Simulation summary

* initially bare Pd(111), after adsorbing 1.3 Br per nm², 0.79 nm² cell: r²SCAN+rVV10 (remark: its electronic state is in doubt; r2SCAN+rVV10's magnetism here may be an artefact) mean Bader charge (added Br bonded to 3 Pd, in an fcc hollow) -0.28 e, mean Br-Pd bond length (added Br bonded to 3 Pd, in an fcc hollow) 2.551 Å
* β-Si3N4(10-10) (4.5 NH2/nm², 4.5 NH/nm²) after uptake of 6.0 HF/nm², A = 1.32 nm² per surface cell: r²SCAN+rVV10 mean Bader charge (added F bonded to 1 Si) -0.88 e, mean F-Si bond length (added F bonded to 1 Si) 1.610 Å
* initially bare Rh(111), after adsorbing 5.4 O per nm², 0.75 nm² cell: r²SCAN+rVV10 (remark: r2SCAN+rVV10's magnetism here may be an artefact) mean Bader charge (added O bonded to 3 Rh, in an fcc hollow) -0.77 e, mean O-Rh bond length (added O bonded to 3 Rh, in an fcc hollow) 1.979 Å
* structurally rearranged, initially clean (001) face of monoclinic ZrO2 with 2.8 oxygen atoms per square nanometer each replaced by 2 F, A = 1.07 nm² per surface cell: r²SCAN+rVV10 mean Bader charge (added F bonded to 2 Zr) -0.77 e, mean F-Zr bond length (added F bonded to 2 Zr) 2.148 Å
* Ge(100)-(2×1) passivated with one H per dimer atom (two per dimer) at an adsorbed HCl coverage of 2.3 per nm², A = 1.28 nm² per surface cell: r²SCAN+rVV10 (remark: a rebuilt layer, which a real surface needn't reach) mean Bader charge (added Cl bonded to 1 Ge) -0.56 e, mean Cl-Ge bond length (added Cl bonded to 1 Ge) 2.186 Å
* HCl-covered GaAs(110) (2.2 HCl/nm², initially bare), A = 1.35 nm² per surface cell: r²SCAN+rVV10 mean Bader charge (added H bonded to 1 As) -0.16 e, mean H-As bond length (added H bonded to 1 As) 1.505 Å
* initially bare ZrN(100), after adsorbing 4.8 F per nm², 0.84 nm² cell: r²SCAN+rVV10 mean Bader charge (added F bonded to 1 Zr) -0.71 e, mean F-Zr bond length (added F bonded to 1 Zr) 1.921 Å
* oxygen-modified NiSi(010) (initially bare, 21.3 adsorbed O/nm², Pnma indexing with b as the smallest lattice constant), A = 1.13 nm² per surface cell: r²SCAN+rVV10 (remark: a rebuilt layer, which a real surface needn't reach; the starting surface has a lower form) mean Bader charge (added O bonded to 2 Si, with at least one of those over 0.6 Å above it) -1.69 e, mean O-Si bond length (added O bonded to 2 Si, with at least one of those over 0.6 Å above it) 1.631 Å
* OH-terminated Si(111) (one OH per top Si) with 2.6 OH per nm² replaced by F, A = 1.15 nm² per surface cell: r²SCAN+rVV10 mean Bader charge (added F bonded to 1 Si) -0.88 e, mean F-Si bond length (added F bonded to 1 Si) 1.617 Å
* HBr-covered MgO(100) (11.4 HBr/nm², initially bare), A = 1.41 nm² per surface cell: r²SCAN+rVV10 (remark: a rebuilt layer, which a real surface needn't reach) mean Bader charge (added Br bonded to 2 Mg, with at least one of those over 0.6 Å above it) -0.83 e, mean Br-Mg bond length (added Br bonded to 2 Mg, with at least one of those over 0.6 Å above it) 2.648 Å
* H-adsorbed Au(100) (θ = 3.0 H/nm², initially adsorbate-free surface), A = 1.34 nm² per surface cell: r²SCAN+rVV10 mean Bader charge (added H bonded to 2 Au) -0.07 e, mean H-Au bond length (added H bonded to 2 Au) 1.762 Å
* initially bare α-Al2O3(1-102), after replacing 1.6 O per nm² by S, 1.22 nm² cell: r²SCAN+rVV10 mean Bader charge (added S bonded to 2 Al) -1.55 e, mean S-Al bond length (added S bonded to 2 Al) 2.255 Å
* GaN(10-10) with one OH on each top Ga and one H on each top N, after adsorption of 8.1 HCl per nm², A = 0.99 nm² per surface cell: r²SCAN+rVV10 (remark: a rebuilt layer, which a real surface needn't reach) mean Bader charge (added H bonded to 1 N) 0.41 e, mean H-N bond length (added H bonded to 1 N) 1.024 Å
* initially bare m-WO3(001) at an oxygen replacement density of 3.7 nm⁻², with 2 Cl taking the place of each O, A = 1.08 nm² per surface cell: r²SCAN+rVV10 mean Bader charge (added Cl bonded to 1 W) -0.46 e, mean Cl-W bond length (added Cl bonded to 1 W) 2.306 Å
* I-adsorbed Ir(100) (θ = 0.9 I/nm², initially adsorbate-free surface), A = 1.18 nm² per surface cell: r²SCAN+rVV10 mean Bader charge (added I bonded to 4 Ir) 0.09 e, mean I-Ir bond length (added I bonded to 4 Ir) 2.734 Å
* bixbyite Y2O3(111), initially bare, in which S has replaced 4.6 O nm⁻², A = 1.94 nm² per surface cell: r²SCAN+rVV10 (remark: a rebuilt layer, which a real surface needn't reach) mean Bader charge (added S bonded to 3 Y) -1.37 e, mean S-Y bond length (added S bonded to 3 Y) 2.681 Å
* Br-adsorbed Mo(211) (θ = 6.2 Br/nm², initially adsorbate-free surface), A = 0.97 nm² per surface cell: r²SCAN+rVV10 (remark: r2SCAN+rVV10's magnetism here may be an artefact) mean Bader charge (added Br bonded to 2 Mo) -0.53 e, mean Br-Mo bond length (added Br bonded to 2 Mo) 2.604 Å
* diamond(111), with one H on each top C atom, after adsorbing 2.3 O per nm², 0.88 nm² cell: r²SCAN+rVV10 mean Bader charge (added O bonded to 1 C and 1 H) -1.15 e, mean O-C bond length (added O bonded to 1 C and 1 H) 1.439 Å, mean O-H bond length (added O bonded to 1 C and 1 H) 0.967 Å
* initially bare amorphous HfO2 surface at an adsorbed HCl coverage of 7.5 nm⁻², A = 1.20 nm² per surface cell: r²SCAN+rVV10 (remark: a rebuilt layer, which a real surface needn't reach; one patch of a glass that a learned potential made) mean Bader charge (added Cl bonded to 1 Hf) -0.65 e, mean Cl-Hf bond length (added Cl bonded to 1 Hf) 2.401 Å